Computed values

compound	system	theory	remark	r(Al-F) [Å]	d_min(Al–O) [Å]	maximum bond distance r_max(Al–O) [Å]	interatomic distance of the Al-F bond (substrate to adsorbate) [Å]
amorphous Al2O3 with 7.2 F atoms/nm²	surface Al atom (bonded to F and 4 O, and to F of the adsorbate; 1.6 Å below the adsorbate-free surface's top heavy atom) beside intact adsorbed ClF3, coverage 0.90 per nm²	r²SCAN+rVV10	one small patch, and a learned potential made the glass; the surface is metastable, as it has a lower form; partly dissociated, with a bond stretched by over 18%; a bond of the surface opens	1.81	1.85	2.26	1.78